When the (10-10) surface of La2PdAl6 in P-3m1 (15.7 Å film) is calculated with PET-OMAD-S (machine-learned potential), the surface energy per unit area is 0.88 J/m^2.
We ran r2SCAN on SrH2PbO2Br2 in Cm and found that its formation energy from the elements is -1.74 eV atom⁻¹.
When KB2SbO6 in R-3 is calculated with HSE06, the cell parameter a is 4.885 angstrom and the c lattice constant is 18.43 angstrom.
When a (101)-oriented film of Mg4GaSn (about 11 Å thick ({111} on the underlying cubic axes)) is calculated with PBEsol (remark: doubtful), the density of electronic states g(E) within roughly 0.2 eV on either side of the Fermi level is 0.482 states/eV per atom.